Relaxed structures from a DFT study of interstitial O near the interface of Al2O3 on GaN(0001)

They can include metastable forms and reference structures, such as a clean host or a free molecule. Learned potentials proposed many of the starting structures, and made any amorphous part.

A periodic cell (Al52Ga75H4N75O80, charge +2, net moment 2 μB), relaxed in r2SCAN:
286
Lattice="11.4785 0 0 -0.4415 11.47 0 -0.3313 -0.3754 23.6772" pbc="T T T"
N 7.855 5.499 0.038
N 0.791 10.088 0.038
N 8.735 2.462 0.107
N 2.521 4.008 0.076
N 10.947 4.788 0.134
N 6.531 0.177 0.223
N 0.331 1.692 0.186
N 4.741 6.265 0.166
N 6.957 8.557 0.152
N 3.897 9.365 0.187
N 1.677 7.064 0.254
N 10.039 7.835 0.299
N 9.15 10.893 0.287
Ga 5.153 1.488 0.665
Ga 2.153 2.198 0.694
Ga 7.348 3.74 0.666
Ga 4.306 4.47 0.746
Ga 2.541 10.63 0.737
Ga 8.29 0.739 0.837
Ga 10.468 3.009 0.765
Ga 1.221 5.244 0.796
Ga 9.567 6.006 0.802
Ga 6.547 6.751 0.761
Ga 3.476 7.574 0.812
Ga 0.337 8.359 0.832
Ga 5.661 9.835 0.813
Ga 10.964 11.342 0.785
Ga 8.677 9.087 0.881
N 5.176 1.45 2.661
N 2.104 2.209 2.672
N 10.494 2.976 2.721
N 7.387 3.735 2.67
N 4.299 4.495 2.714
N 1.223 5.267 2.741
N 6.52 6.789 2.723
N 2.533 10.629 2.708
N 10.95 11.384 2.732
N 8.275 0.705 2.767
N 9.605 6.019 2.759
N 3.431 7.567 2.754
N 0.347 8.335 2.775
N 8.713 9.098 2.811
N 5.635 9.866 2.753
Ga 6.497 0.194 3.35
Ga 3.424 0.945 3.328
Ga 0.347 1.705 3.347
Ga 5.633 3.222 3.321
Ga 7.827 5.503 3.343
Ga 4.755 6.277 3.349
Ga 8.717 2.494 3.358
Ga 2.542 3.981 3.352
Ga 10.939 4.751 3.371
Ga 1.671 7.044 3.378
Ga 10.049 7.808 3.375
Ga 6.934 8.572 3.374
Ga 3.859 9.362 3.356
Ga 0.788 10.123 3.383
Ga 9.17 10.904 3.362
N 6.506 0.19 5.308
N 3.413 0.944 5.301
N 0.339 1.698 5.318
N 8.73 2.485 5.324
N 5.635 3.233 5.292
N 2.531 3.99 5.322
N 10.943 4.748 5.336
N 7.834 5.521 5.303
N 4.753 6.295 5.313
N 1.662 7.039 5.338
N 6.931 8.592 5.319
N 3.848 9.36 5.321
N 0.773 10.117 5.344
N 9.173 10.913 5.315
N 10.047 7.817 5.353
Ga 8.271 0.7 5.939
Ga 5.176 1.458 5.928
Ga 7.395 3.747 5.942
Ga 4.307 4.504 5.914
Ga 9.598 6.003 5.919
Ga 6.525 6.801 5.936
Ga 3.428 7.567 5.941
Ga 0.355 8.323 5.929
Ga 8.697 9.133 5.881
Ga 5.615 9.881 5.933
Ga 2.539 10.64 5.947
Ga 11.372 -0.074 5.96
Ga 2.095 2.21 5.961
Ga 10.499 2.966 5.967
Ga 1.219 5.262 5.983
N 8.69 9.16 7.825
N 8.273 0.689 7.904
N 5.159 1.462 7.883
N 2.083 2.208 7.936
N 10.513 2.952 7.942
N 7.41 3.757 7.906
N 4.306 4.518 7.867
N 9.61 6.014 7.895
N 6.551 6.824 7.897
N 3.418 7.572 7.905
N 0.348 8.313 7.93
N 5.602 9.897 7.89
N 2.514 10.635 7.929
N -0.095 -0.099 7.955
N 1.21 5.27 7.977
Ga 9.996 7.846 8.259
Ga 6.491 0.216 8.53
Ga 8.726 2.464 8.527
Ga 5.627 3.243 8.486
Ga 2.57 3.986 8.539
Ga 4.777 6.298 8.473
Ga 6.944 8.638 8.486
Ga 3.85 9.362 8.513
Ga 0.774 10.084 8.496
Ga 3.414 0.948 8.559
Ga 0.343 1.672 8.612
Ga 10.906 4.744 8.582
Ga 7.852 5.538 8.56
Ga 1.678 7.053 8.584
Ga 9.158 10.9 8.551
N 9.747 8.085 10.185
N 5.625 3.253 10.416
N 4.838 6.304 10.4
N 6.902 8.701 10.434
N 6.458 0.265 10.484
N 3.381 0.926 10.522
N 8.733 2.462 10.472
N 2.611 3.972 10.509
N 7.865 5.534 10.545
N 3.81 9.374 10.463
N 9.197 10.946 10.521
N 0.364 1.569 10.625
N 10.915 4.646 10.567
N 1.786 7.018 10.593
O 0.814 9.963 10.607
Ga 7.37 3.711 11.042
Ga 1.244 5.196 11.044
N 10.455 7.401 10.979
Ga 4.388 4.555 11.072
Ga 6.551 6.87 11.077
Ga 3.585 7.567 11.083
Ga 5.568 9.959 11.056
Ga 8.224 0.727 11.176
Ga 5.134 1.537 11.163
Ga 2.123 2.218 11.205
Ga 10.483 2.846 11.151
Ga 8.541 9.307 11.184
Ga 2.611 10.652 11.217
Ga -0.568 11.287 11.343
Ga 9.545 5.703 11.471
Ga 0.653 8.206 11.542
H 8.272 0.556 12.702
O 6.634 7.399 12.829
O 4.758 1.932 12.936
O 7.31 3.344 12.86
O 4.803 4.771 12.909
O 1.075 5.038 12.867
O 3.929 7.516 12.886
O 9.127 8.883 12.875
O 5.32 10.019 12.874
O 1.826 2.446 13.028
O -0.2 10.613 13.039
O 10.375 2.991 13.077
O 2.542 10.788 13.069
O 9.027 6.038 13.226
O 0.358 7.846 13.342
Al 8.178 7.634 13.702
Al 5.603 3.289 13.753
Al 0.497 3.568 13.816
Al 5.331 8.404 13.821
Al 8.7 2.897 13.912
Al 4.093 6.069 13.912
Al 4.148 10.91 13.968
Al 0.888 6.313 14.084
Al 10.589 9.171 14.147
Al 1.142 11.136 14.325
Al 2.866 2.379 14.496
O 8.648 1.303 14.726
O 2.52 6.137 14.77
O 6.996 8.627 14.848
O -0.28 5.145 14.861
O 5.541 0.483 15.014
O 4.143 3.563 14.991
Al 9.351 5.694 15.011
O 4.273 9.428 14.981
O 0.399 0.788 15.116
O 5.132 6.871 15.052
O 9.658 7.623 15.096
O 3.063 0.697 15.161
O 6.674 2.964 15.211
O 8.97 3.981 15.223
O 9.441 10.248 15.19
O 1.399 3.11 15.348
O 0.7 9.649 15.26
Al 10.138 0.51 15.372
Al 7.035 1.164 15.599
O 7.548 5.936 15.695
Al 7.97 9.647 15.952
Al 6.523 7.324 16.148
Al 7.446 4.202 16.316
Al 4.52 0.842 16.517
Al 2.487 6.506 16.504
Al 0.642 1.98 16.632
O 7.269 11.1 16.565
Al 4.332 3.945 16.727
Al -0.11 5.082 16.669
O 0.769 6.574 16.721
Al 4.097 9.173 16.677
O 10.336 1.476 16.82
O 2.622 8.226 16.837
Al 0.986 9.062 16.899
O 9.767 5.827 16.953
Al 9.619 7.609 17.062
O 7.976 8.276 17.083
O 6.164 1.448 17.21
O 3.807 2.349 17.277
O 5.91 4.505 17.367
O 3.214 5.196 17.416
O 5.341 8.054 17.356
O 10.765 8.902 17.44
O 0.058 3.57 17.512
O 3.989 10.763 17.468
O 8.511 3.828 17.787
Al 9.555 2.456 18.033
Al 7.15 0.37 18.093
O 1.516 1.361 18.086
O 1.553 9.836 18.473
Al 9.056 5.355 18.715
O 8.503 1.187 18.758
Al 3.311 2.315 18.981
O 9.686 7.209 18.994
Al 5.073 7.677 19.076
Al 10.277 9.326 19.124
Al 1.54 -0.03 19.198
Al 5.884 4.636 19.206
O 5.909 10.796 19.259
O -0.627 11.031 19.308
Al 0.316 3.475 19.397
O 2.14 3.663 19.362
O 10.718 4.969 19.427
Al 2.921 5.315 19.38
O 4.639 6.009 19.41
O 1.652 6.638 19.407
O 3.745 8.812 19.424
O 8.682 10.126 19.352
Al 4.096 10.652 19.38
O 10.572 2.203 19.493
O 3.391 0.598 19.601
Al 9.869 0.509 19.69
O 4.807 3.264 19.665
O 7.526 5.212 19.706
Al 1.94 8.441 19.653
Al -0.209 6.67 19.833
O 6.503 8.094 19.939
Al 7.116 9.688 19.873
O 0.104 8.498 20.081
O 1.581 -0.291 21.135
O 6.728 2.084 21.34
O 0.527 3.632 21.313
O 3.03 5.148 21.297
O 3.973 10.619 21.329
O 9.324 0.634 21.416
O 3.4 2.286 21.549
O 5.795 4.771 21.525
O 2.033 8.633 21.471
Al 5.236 2.936 21.557
O 8.959 3.86 21.576
O 10.77 6.314 21.562
O 7.24 9.76 21.641
Al 3.158 0.456 21.679
Al 7.595 5.133 21.651
O 8.016 6.921 21.729
O 4.826 7.641 21.739
O 10.023 9.264 21.743
Al 0.473 9.588 21.769
Al 8.342 2.136 21.896
Al 2.229 3.645 21.862
Al 10.6 4.517 21.934
Al 6.628 8.07 21.889
Al 4.469 5.896 21.982
Al 3.658 8.998 22.01
Al 9.62 7.528 22.149
Al 8.762 10.481 22.145
H -0.022 1.3 22.842
H 6.234 -0.225 22.879
H 1.343 6.718 22.911
N 5.254 2.868 23.648
N 3.085 0.514 23.652

A periodic cell (Al52Ga75H4N75O80, charge +1, net moment 1 μB), relaxed in r2SCAN:
286
Lattice="11.4785 0 0 -0.4415 11.47 0 -0.3313 -0.3754 23.6772" pbc="T T T"
N 7.851 5.506 0.043
N 8.729 2.467 0.114
N 2.517 4.014 0.069
N 10.943 4.793 0.13
N 0.79 10.097 0.054
N 6.528 0.183 0.237
N 0.325 1.7 0.196
N 4.739 6.273 0.187
N 6.957 8.565 0.161
N 3.9 9.37 0.201
N 1.674 7.074 0.261
N 10.036 7.845 0.3
N 9.149 10.907 0.284
Ga 5.148 1.496 0.672
Ga 2.148 2.208 0.697
Ga 7.34 3.75 0.673
Ga 4.299 4.474 0.75
Ga 8.287 0.744 0.848
Ga 10.462 3.021 0.771
Ga 1.216 5.252 0.794
Ga 9.564 6.016 0.802
Ga 6.548 6.761 0.778
Ga 3.47 7.583 0.827
Ga 0.332 8.368 0.842
Ga 5.661 9.84 0.831
Ga 2.54 10.636 0.751
Ga 10.959 11.351 0.8
Ga 8.676 9.101 0.885
N 5.163 1.467 2.667
N 2.091 2.228 2.674
N 10.479 2.999 2.725
N 7.372 3.756 2.676
N 4.285 4.514 2.717
N 1.207 5.29 2.742
N 6.51 6.811 2.74
N 2.52 10.644 2.719
N 10.933 11.4 2.747
N 8.264 0.716 2.778
N 9.589 6.041 2.756
N 3.415 7.587 2.767
N 0.333 8.355 2.779
N 8.702 9.116 2.812
N 5.627 9.878 2.769
Ga 3.41 0.962 3.335
Ga 5.617 3.241 3.328
Ga 6.482 0.21 3.362
Ga 0.331 1.726 3.35
Ga 8.699 2.512 3.36
Ga 2.526 4.005 3.353
Ga 10.92 4.78 3.377
Ga 7.818 5.524 3.36
Ga 4.741 6.297 3.357
Ga 1.651 7.069 3.395
Ga 10.036 7.828 3.387
Ga 6.933 8.593 3.403
Ga 3.848 9.381 3.373
Ga 0.774 10.137 3.401
Ga 9.154 10.911 3.392
N 6.478 0.214 5.316
N 3.39 0.969 5.302
N 0.312 1.735 5.317
N 8.7 2.509 5.319
N 5.609 3.259 5.294
N 2.509 4.027 5.318
N 10.911 4.795 5.336
N 7.815 5.553 5.319
N 4.727 6.327 5.317
N 10.032 7.844 5.345
N 3.832 9.391 5.334
N 9.145 10.917 5.348
N 1.63 7.082 5.352
N 6.929 8.621 5.35
N 0.749 10.142 5.358
Ga 8.244 0.724 5.943
Ga 5.151 1.485 5.939
Ga 7.369 3.776 5.949
Ga 4.285 4.537 5.92
Ga 11.348 -0.041 5.966
Ga 2.076 2.244 5.95
Ga 10.464 3.013 5.95
Ga 1.19 5.3 5.981
Ga 9.575 6.062 5.963
Ga 6.496 6.831 5.953
Ga 3.4 7.601 5.953
Ga 0.308 8.356 5.983
Ga 8.706 9.122 5.96
Ga 5.6 9.904 5.958
Ga 2.513 10.666 5.963
N 11.344 -0.034 7.948
N 8.23 0.723 7.899
N 5.123 1.495 7.892
N 2.066 2.257 7.912
N 10.458 3.024 7.909
N 7.366 3.786 7.907
N 4.28 4.559 7.868
N 9.564 6.078 7.921
N 6.499 6.859 7.905
N 3.382 7.618 7.911
N 8.714 9.126 7.912
N 5.582 9.923 7.915
N 2.481 10.672 7.941
N 1.175 5.319 7.963
N 0.301 8.373 7.972
Ga 6.452 0.249 8.547
Ga 0.301 1.765 8.543
Ga 8.691 2.5 8.527
Ga 5.589 3.275 8.504
Ga 2.537 4.039 8.521
Ga 4.728 6.344 8.492
Ga 6.932 8.66 8.522
Ga 3.819 9.402 8.544
Ga 0.727 10.154 8.526
Ga 9.11 10.918 8.523
Ga 3.376 0.982 8.567
Ga 10.861 4.809 8.568
Ga 7.8 5.572 8.558
Ga 1.639 7.109 8.583
Ga 10.01 7.841 8.59
N 5.577 3.286 10.441
N 4.735 6.372 10.419
N 6.397 0.298 10.499
N 3.322 0.958 10.532
N 0.298 1.781 10.504
N 8.698 2.498 10.47
N 2.568 4.047 10.48
N 7.773 5.578 10.528
N 6.941 8.719 10.462
N 3.771 9.425 10.491
N 9.109 10.924 10.454
N 10.836 4.828 10.55
N 1.646 7.118 10.583
N 10.021 7.825 10.553
O 0.687 10.14 10.64
Ga 7.345 3.759 11.049
Ga 1.189 5.272 11.004
Ga 2.069 2.286 11.139
Ga 10.419 3.031 11.134
Ga 4.342 4.606 11.076
Ga 6.469 6.916 11.071
Ga 3.454 7.634 11.118
Ga 8.721 9.169 11.14
Ga 5.578 9.969 11.075
Ga 11.186 0.091 11.166
Ga 8.183 0.725 11.162
Ga 5.069 1.567 11.18
Ga 9.487 6.068 11.291
Ga 0.25 8.219 11.327
Ga 2.526 10.677 11.253
H 8.221 0.595 12.685
O 1.123 5.021 12.829
O 6.569 7.409 12.838
O 7.288 3.35 12.857
O 4.785 4.792 12.916
O 3.883 7.542 12.908
O 5.315 10.03 12.89
O 4.662 1.97 12.982
O 1.827 2.425 12.964
O 9.102 8.959 12.959
N 10.955 0.086 13.097
O 10.399 3.039 13.065
O 2.546 10.745 13.114
O 9.039 6.151 13.159
O 0.226 7.803 13.194
O -0.109 10.466 13.306
Al 8.123 7.676 13.666
Al 5.611 3.311 13.768
Al 0.556 3.561 13.779
Al 5.304 8.426 13.833
Al 8.713 2.908 13.89
Al 4.08 6.092 13.913
Al 0.896 6.345 13.965
Al 4.17 10.939 13.995
Al 10.588 9.019 14.282
Al 2.963 2.301 14.365
Al 1.326 10.939 14.559
O 8.689 1.306 14.688
O 2.489 6.16 14.759
O -0.219 5.22 14.866
Al 9.383 5.736 14.947
O 7.003 8.631 14.863
O 5.632 0.493 14.993
O 4.161 3.543 14.991
O 4.273 9.45 15.009
Al 10.309 0.503 15.126
O 5.108 6.884 15.079
O 3.217 0.624 15.153
O 6.709 2.974 15.208
O 8.984 4.036 15.164
O 9.691 7.604 15.157
O 1.454 3.022 15.268
O 0.819 9.374 15.323
O 9.523 10.224 15.274
O 0.642 0.578 15.358
Al 7.116 1.163 15.584
O 7.564 5.96 15.692
Al 8.017 9.652 15.958
Al 6.535 7.339 16.153
Al 7.478 4.223 16.288
Al 4.609 0.836 16.514
Al 2.54 6.482 16.496
O 7.254 11.071 16.549
O 10.396 1.605 16.601
Al 0.729 1.976 16.62
Al 4.348 3.912 16.72
Al -0.065 5.156 16.672
Al 4.139 9.175 16.706
O 0.811 6.681 16.811
O 2.741 8.155 16.931
O 9.794 5.813 16.975
Al 0.999 8.772 16.967
Al 9.59 7.582 17.129
O 7.977 8.285 17.103
O 6.221 1.462 17.205
O 3.844 2.316 17.277
O 5.925 4.499 17.352
O 3.212 5.15 17.409
O 5.39 8.07 17.384
O 0.214 3.641 17.483
O 10.758 8.851 17.489
O 4.046 10.766 17.495
O 8.538 3.802 17.752
Al 9.58 2.411 17.911
Al 7.172 0.339 18.069
O 1.568 1.395 18.149
O 1.559 9.759 18.484
O 8.57 1.134 18.664
Al 9.077 5.304 18.721
Al 3.286 2.279 18.96
O 9.667 7.151 19.033
Al 5.091 7.671 19.087
Al 10.32 9.349 19.14
Al 1.584 -0.072 19.183
Al 5.891 4.617 19.182
O 5.952 10.798 19.279
O -0.593 11.047 19.291
O 10.592 2.203 19.388
Al 0.345 3.467 19.358
O 2.168 3.656 19.408
Al 2.94 5.302 19.393
O 4.651 6 19.397
O 1.663 6.621 19.448
O 8.722 10.116 19.392
Al 4.14 10.646 19.408
O 10.734 4.939 19.452
O 3.777 8.811 19.479
O 3.417 0.567 19.615
Al 9.901 0.524 19.672
O 4.81 3.255 19.663
O 7.533 5.171 19.703
Al 1.964 8.42 19.693
Al -0.212 6.651 19.853
Al 7.149 9.672 19.88
O 6.517 8.086 19.959
O 0.105 8.478 20.113
O 1.599 -0.315 21.137
O 6.729 2.076 21.341
O 0.523 3.592 21.312
O 3.045 5.144 21.313
O 9.34 0.654 21.397
O 4.001 10.62 21.361
Al 5.234 2.934 21.545
O 5.798 4.768 21.539
O 2.044 8.623 21.503
O 3.41 2.273 21.559
O 8.959 3.852 21.58
Al 7.594 5.128 21.649
O 10.774 6.303 21.579
O 7.256 9.758 21.649
Al 3.168 0.447 21.687
O 8.021 6.914 21.735
Al 2.232 3.632 21.844
O 4.838 7.632 21.758
O 10.035 9.271 21.762
Al 0.482 9.581 21.79
Al 8.339 2.137 21.905
Al 10.606 4.502 21.923
Al 6.636 8.07 21.902
Al 4.478 5.891 22.007
Al 3.674 8.995 22.024
Al 8.774 10.495 22.139
Al 9.626 7.529 22.15
H 6.227 -0.224 22.892
H -0.03 1.308 22.852
H 1.344 6.732 22.918
N 3.081 0.517 23.661
N 5.251 2.873 23.652

A periodic cell (Al52Ga75H4N75O80, charge +1, net moment 1 μB), relaxed in r2SCAN:
286
Lattice="11.4785 0 0 -0.4415 11.47 0 -0.3313 -0.3754 23.6772" pbc="T T T"
N 7.862 5.514 0.041
N 0.797 10.107 0.041
N 8.742 2.475 0.112
N 2.527 4.023 0.08
N 10.953 4.803 0.131
N 6.541 0.191 0.227
N 0.336 1.709 0.193
N 4.749 6.281 0.171
N 6.965 8.568 0.154
N 3.908 9.38 0.193
N 1.684 7.083 0.251
N 10.048 7.85 0.291
N 9.158 10.905 0.289
Ga 5.162 1.504 0.67
Ga 2.159 2.215 0.699
Ga 7.355 3.757 0.674
Ga 2.548 10.645 0.745
Ga 8.3 0.751 0.846
Ga 10.473 3.03 0.772
Ga 4.312 4.487 0.752
Ga 1.226 5.265 0.797
Ga 9.574 6.025 0.804
Ga 6.554 6.767 0.776
Ga 3.482 7.59 0.819
Ga 0.343 8.378 0.834
Ga 5.673 9.848 0.823
Ga 10.968 11.359 0.796
Ga 8.686 9.1 0.884
N 5.186 1.48 2.659
N 2.109 2.243 2.67
N 10.496 3.014 2.723
N 7.391 3.768 2.675
N 4.304 4.528 2.715
N 1.224 5.305 2.739
N 6.525 6.822 2.736
N 2.539 10.658 2.711
N 10.95 11.413 2.742
N 8.283 0.728 2.774
N 9.605 6.054 2.754
N 3.433 7.597 2.756
N 0.35 8.368 2.77
N 8.719 9.125 2.808
N 5.648 9.891 2.76
Ga 3.432 0.978 3.325
Ga 0.349 1.742 3.346
Ga 5.636 3.255 3.328
Ga 6.503 0.221 3.36
Ga 8.718 2.524 3.36
Ga 2.544 4.022 3.353
Ga 10.938 4.795 3.38
Ga 7.835 5.538 3.362
Ga 4.758 6.311 3.361
Ga 1.67 7.083 3.39
Ga 10.054 7.84 3.385
Ga 6.951 8.604 3.404
Ga 3.87 9.39 3.363
Ga 0.793 10.151 3.396
Ga 9.171 10.921 3.387
N 6.506 0.229 5.313
N 3.424 0.996 5.285
N 0.339 1.759 5.308
N 8.723 2.523 5.318
N 5.634 3.279 5.292
N 2.53 4.051 5.315
N 10.935 4.817 5.336
N 7.84 5.571 5.319
N 4.748 6.345 5.32
N 1.654 7.098 5.342
N 10.054 7.86 5.338
N 6.957 8.636 5.35
N 3.866 9.4 5.318
N 0.778 10.161 5.35
N 9.167 10.931 5.34
Ga 11.371 -0.017 5.949
Ga 8.271 0.736 5.947
Ga 5.184 1.503 5.938
Ga 2.107 2.266 5.939
Ga 10.488 3.036 5.946
Ga 7.393 3.793 5.948
Ga 4.308 4.554 5.923
Ga 2.558 10.689 5.932
Ga 1.214 5.324 5.992
Ga 9.599 6.082 5.97
Ga 6.518 6.847 5.956
Ga 3.417 7.619 5.957
Ga 0.332 8.368 5.975
Ga 8.734 9.137 5.964
Ga 5.629 9.919 5.959
N -0.104 0.001 7.921
N 8.267 0.734 7.908
N 5.172 1.517 7.89
N 2.107 2.287 7.898
N 10.484 3.055 7.904
N 7.396 3.805 7.902
N 4.305 4.578 7.871
N 9.591 6.103 7.927
N 6.52 6.876 7.907
N 3.392 7.639 7.916
N 0.328 8.394 7.946
N 8.749 9.142 7.918
N 5.622 9.941 7.916
N 2.556 10.707 7.884
N 1.199 5.35 7.978
Ga 0.8 10.186 8.433
Ga 0.341 1.806 8.511
Ga 8.72 2.519 8.522
Ga 5.621 3.298 8.505
Ga 2.56 4.068 8.533
Ga 4.741 6.368 8.488
Ga 6.966 8.675 8.524
Ga 3.855 9.421 8.535
Ga 9.154 10.93 8.524
Ga 6.49 0.264 8.563
Ga 3.42 1.011 8.55
Ga 10.886 4.835 8.583
Ga 7.828 5.59 8.557
Ga 1.643 7.147 8.624
Ga 10.054 7.862 8.612
N 5.61 3.31 10.441
N 4.732 6.397 10.412
O 0.864 10.299 10.355
N 6.46 0.308 10.529
N 3.389 1.014 10.514
N 0.346 1.83 10.481
N 8.724 2.511 10.463
N 2.584 4.08 10.495
N 7.787 5.587 10.525
N 6.975 8.729 10.463
N 3.816 9.437 10.486
N 9.209 10.928 10.483
N 10.852 4.837 10.57
N 1.621 7.166 10.643
N 10.048 7.82 10.569
Ga -0.08 0.046 10.923
Ga 6.472 6.923 11.042
Ga 2.115 2.313 11.149
Ga 10.444 3.03 11.122
Ga 7.373 3.771 11.056
Ga 4.365 4.629 11.069
Ga 1.196 5.299 11.052
Ga 3.446 7.652 11.135
Ga 5.616 9.97 11.08
Ga 8.267 0.734 11.162
Ga 5.119 1.594 11.191
Ga 8.756 9.16 11.152
Ga 2.579 10.725 11.187
Ga 9.5 6.077 11.298
Ga 0.219 8.257 11.498
H 8.349 0.624 12.69
O -0.038 11.133 12.732
O 6.484 7.342 12.827
N -0.183 9.782 12.762
O 7.301 3.324 12.866
O 4.792 4.791 12.907
O 1.144 4.885 12.859
O 3.822 7.501 12.934
O 5.32 9.975 12.896
O 4.671 2.002 12.991
O 1.833 2.34 12.988
O 8.972 8.861 12.974
O 10.391 2.943 13.056
O 2.561 10.785 13.075
O 8.972 6.077 13.165
O 0.125 7.522 13.318
Al 8.019 7.57 13.659
Al 5.617 3.332 13.762
Al 0.531 3.437 13.789
Al 5.254 8.358 13.834
Al 8.726 2.85 13.877
Al 4.034 6.038 13.937
Al 0.873 6.153 14.04
Al 4.162 10.858 13.97
Al 10.532 8.881 14.252
Al 2.979 2.35 14.382
Al 1.249 11.148 14.406
O 8.671 1.273 14.742
O 2.467 6.083 14.812
O -0.296 5.066 14.874
Al 9.339 5.672 14.936
O 6.946 8.564 14.87
O 5.556 0.451 14.998
O 4.151 3.607 14.993
O 4.235 9.4 15.004
O 0.413 0.704 15.139
O 5.07 6.836 15.088
O 3.099 0.689 15.179
O 6.656 2.934 15.226
O 8.951 3.96 15.183
O 9.666 7.536 15.188
O 9.472 10.165 15.21
O 1.449 3.022 15.309
O 0.76 9.611 15.25
Al 10.146 0.431 15.389
Al 7.048 1.136 15.586
O 7.52 5.905 15.643
Al 7.969 9.58 15.939
Al 6.492 7.275 16.157
Al 7.458 4.176 16.299
Al 4.543 0.817 16.517
Al 2.433 6.453 16.541
O 7.289 11.051 16.546
Al 0.674 1.939 16.61
Al 4.342 3.941 16.728
Al -0.166 5.026 16.673
Al 4.074 9.13 16.698
O 10.363 1.416 16.821
O 0.736 6.479 16.851
O 2.598 8.175 16.873
Al 0.993 9.06 16.912
O 9.717 5.765 16.985
Al 9.615 7.552 17.101
O 7.966 8.227 17.097
O 6.185 1.399 17.205
O 3.846 2.334 17.278
O 5.925 4.504 17.369
O 3.226 5.173 17.446
O 5.332 8.03 17.373
O 10.774 8.868 17.442
O 0.046 3.512 17.502
O 3.99 10.736 17.471
O 8.507 3.766 17.782
Al 9.585 2.417 18.015
Al 7.181 0.322 18.074
O 1.544 1.341 18.081
O 1.564 9.829 18.482
O 8.525 1.149 18.745
Al 9.061 5.301 18.715
Al 3.325 2.302 18.97
O 9.698 7.184 19.006
Al 5.077 7.664 19.092
Al 10.294 9.307 19.124
Al 1.554 -0.039 19.204
Al 5.894 4.625 19.202
O 5.925 10.771 19.252
O -0.612 11.014 19.313
Al 0.325 3.448 19.395
O 2.145 3.64 19.367
O 10.729 4.937 19.431
Al 2.936 5.294 19.389
O 4.653 5.997 19.429
O 1.676 6.622 19.449
O 3.752 8.805 19.436
O 8.697 10.101 19.354
Al 4.11 10.644 19.381
O 10.583 2.176 19.497
O 3.41 0.593 19.607
Al 9.88 0.488 19.693
O 4.813 3.261 19.671
O 7.537 5.188 19.708
Al 1.949 8.427 19.664
Al -0.192 6.646 19.822
Al 7.132 9.666 19.873
O 6.511 8.078 19.95
O 0.116 8.481 20.082
O 1.593 -0.285 21.138
O 6.733 2.082 21.347
O 0.535 3.616 21.319
O 3.047 5.132 21.305
O 3.989 10.62 21.334
O 9.328 0.629 21.417
O 5.807 4.771 21.536
O 2.041 8.643 21.48
O 3.412 2.284 21.56
Al 5.243 2.94 21.565
O 8.967 3.857 21.58
O 10.779 6.306 21.555
O 7.253 9.754 21.64
Al 3.173 0.459 21.684
Al 7.604 5.133 21.658
O 8.027 6.92 21.729
O 4.832 7.643 21.745
O 10.037 9.268 21.742
Al 0.482 9.596 21.775
Al 8.348 2.134 21.902
Al 2.237 3.638 21.869
Al 10.61 4.513 21.931
Al 6.636 8.068 21.898
Al 4.479 5.896 21.986
Al 3.667 9.003 22.018
Al 9.635 7.528 22.141
Al 8.77 10.479 22.15
H -0.019 1.315 22.848
H 6.244 -0.212 22.883
H 1.353 6.738 22.908
N 3.094 0.527 23.656
N 5.261 2.884 23.652
